{"compound": "(100)-oriented orthorhombic BiNbTe₄ surface", "space_group": "#31", "system": "3.8 Å film", "method": "PBEsol", "surface energy [J/m²]": 0.23}
{"compound": "cubic In₄SbAs₃", "space_group": "#215", "method": "PBE", "volume [Å³ per atom]": 31.5}
{"compound": "(112̄0)-oriented rhombohedral Cu₂SeBr surface", "space_group": "#160", "system": "5.8 Å film", "method": "rSCAN", "density of states within about 0.2 eV of the Fermi level [states/eV per atom]": 0.941}
{"compound": "B19 WIr", "space_group": "Pmma", "system": "(001) surface, 4.9 Å film", "method": "PET-MAD-S 1.6 (machine-learned potential)", "surface energy [J/m²]": 2.71}
{"compound": "AuGa₂", "system": "(111)-cut slab, about 14 Å thick", "method": "PW91", "work function [eV]": 4.22}
{"compound": "(112̄0)-oriented rhombohedral AlBNSb surface", "space_group": "#160", "system": "10.2 Å film", "method": "LDA", "remark": "doubtful: it includes the strain energy of another functional's geometry", "surface energy [J/m²]": 0.59}
{"compound": "wurtzite GaSb", "space_group": "P63mc", "system": "(11-20) surface, 8.5 Å film", "method": "SevenNet-0 (machine-learned potential)", "surface energy [J/m²]": 0.32}
{"compound": "Hf2ZrS6", "space_group": "C2/m", "method": "MACE-MPA-0+D3(BJ) (machine-learned potential)", "shear modulus (Hill average) [GPa]": 25.27, "Young's modulus (Hill average) [GPa]": 64.27}
{"compound": "monoclinic Cd₂Zn₈TeS₅Se₄", "space_group": "#6", "method": "PET-OMat-S (machine-learned potential)", "shear modulus (Hill average) [GPa]": 24.91, "Young's modulus (Hill average) [GPa]": 65.08, "highest zone-centre vibration of the computed cell [cm⁻¹]": 316.4, "energy of mixing from CdZn4S3Se2 and CdZn4Te3Se2 in the Cm structure [meV/atom]": 1.646, "Poisson's ratio (Hill average)": 0.306, "longitudinal speed of sound in a polycrystal [km/s]": 4.333}
{"compound": "orthorhombic TiIrO₄", "space_group": "#65", "system": "neutral vacancy on the iridium sublattice, 24-atom cell", "method": "PW91", "density of states within about 0.4 eV of the Fermi level [states/eV per atom]": 0.494}
{"compound": "SnPtS₄", "system": "free-standing 2D crystal", "method": "HSE03", "ionization energy [eV]": 6.60}
{"compound": "Al5PAs4", "space_group": "I-4", "system": "(100) surface, 4.5 Å film", "method": "LDA", "electron affinity [eV]": 4.96}
{"compound": "ZrSnTe₄", "system": "free-standing 2D crystal", "method": "LDA", "work function [eV]": 5.39}
{"compound": "MgZn3Ge4O12", "space_group": "C2", "method": "PBE", "volume [Å³ per atom]": 12.2}
{"compound": "PtAg3Cu4", "space_group": "R3m", "system": "(11-20) surface, 5.4 Å film", "method": "PBEsol", "surface energy [J/m²]": 1.53}
{"compound": "(110)-oriented cubic CuInAl surface", "space_group": "#216", "system": "8.6 Å film", "method": "PBE", "work function [eV]": 4.41}
{"compound": "orthorhombic PtNiCu₂", "space_group": "#25", "method": "PBE", "remark": "doubtful: it includes the strain energy of another functional's geometry", "formation energy [eV per atom]": -0.02}
{"compound": "TiTaSi4", "space_group": "F222", "method": "PBEsol", "lattice constant a [Å]": 4.776, "lattice constant b [Å]": 8.248, "lattice constant c [Å]": 8.560}
{"compound": "monoclinic CaPbHfTiO₆", "space_group": "#6", "method": "PBEsol", "static dielectric constant": 63.8}
{"compound": "thallium(I) fluoride-I", "system": "free-standing 2D crystal, 1 layer", "method": "LDA", "ionization energy [eV]": 6.05}
{"compound": "rhombohedral HfZr₂TiN₄", "space_group": "#160", "system": "neutral carbon at an interstitial site, 32-atom cell, from the pure elements", "method": "PBE", "formation energy [eV]": 4.38}
{"compound": "scheelite strontium tungstate", "space_group": "#88", "system": "neutral vacancy on the tungsten sublattice, 24-atom cell, from the pure elements", "method": "PBEsol", "formation energy [eV]": 17.53}
{"compound": "(001)-oriented orthorhombic TiAl₄ surface", "space_group": "#71", "system": "21.1 Å film", "method": "LDA", "density of states within about 0.2 eV of the Fermi level [states/eV per atom]": 0.778}
{"compound": "(110)-oriented tetragonal PbSn₄Se₅ surface", "space_group": "#139", "system": "12.0 Å film", "method": "LDA", "ionization energy [eV]": 4.30}